Computed values

With DD-r²SCANH with spin-orbit coupling, we obtain for InAlB2O6 (space group R32) a calculated band gap Eg of 7.33 eV. With hybrid DFT (HSE06), we obtain for K3LaF6 (space group Ia-3) a calculated band gap Eg of 8.10 eV. Calculations on HgAsO3I (space group R-3) with r²SCAN+rVV10 yield a calculated band gap Eg of 0.94 eV. Calculations on BiSrNaO3 (space group P2_1/c) with hybrid DFT (HSE06) yield a calculated band gap Eg of 3.66 eV.